Q: What does r2SCAN meta-GGA give for Nᵢ in Ta₂Nb₃C₄ (space group C2/m)?
A: The binding energy of one added N atom is 1.67 eV, the volume that one added N atom takes up is 1.7 Å³ and the change of the cell's net moment with one N atom added is 0.00 μB.

Q: What does r2SCAN+rVV10 give for Cd₃₁Be₈NbTe₄₀ (space group P1)?
A: The density is 5.74 g/cm³, the energy above competing phases is 41 meV/atom and the cohesive energy is 2.71 eV/atom.

Q: What does a search for hops corrected in HSE06 (with a learned potential, which alone relaxed some or all structures) give for weberite strontium pyroantimonate?
A: The migration barrier for interstitial Cu along the easiest path, by HSE06 is 1.276 eV.

Task: estimate the r2SCAN meta-GGA result for Ta4NbGe3 (space group I4/mcm).
Answer: shear modulus 106 GPa and Young's modulus 272 GPa

Q: What does r2SCAN meta-GGA give for Pd₁₆CdSi₁₅ (space group Cm)?
A: The energy of formation is -0.5 eV per atom.

Task: estimate the B3LYP result for Cd15ZnSe16 (space group Im-3m).
Answer: energy of formation -0.6 eV per atom

Q: What does r2SCAN meta-GGA give for the (010) Y₅Sn₄ surface (space group Pnma)?
A: The surface energy is 1.0 J/m².

Task: estimate the the study of doping limits (r2SCAN+rVV10, against HSE06's band edges) result for Ag₂HgSnSe₂S₂ (space group C2).
Answer: n-type doping limit below the conduction-band bottom -0.046 eV and p-type doping limit above the valence-band top 0.29 eV

Task: estimate the the study of a defect (r2SCAN, against HSE06's band edges) result for Agᵢ in Mg₂SnGeN₄ (space group Pmn2₁).
Answer: defect's formation energy in mid-gap, under the growth that favours it 4.02 eV and interstitial's formation energy in mid-gap, from its element 4.02 eV

Task: estimate the r2SCAN+rVV10 result for LaSbO4 (space group P21/c).
Answer: net moment 0.0 μB per atom

Q: What does r2SCAN meta-GGA give for Pt12Si5 (space group I4/m)?
A: The computed band gap is 0.0 eV.

Q: What does a hydrogen-like model (on r2SCAN's band mass) give for Sb on Te's site in Al2SiTe (space group I-42d) (remark: a hydrogen-like estimate)?
A: The defect's deepest level, from the nearer band edge is 0.04 eV and the dopant acceptor level above the valence-band top is 0.04 eV.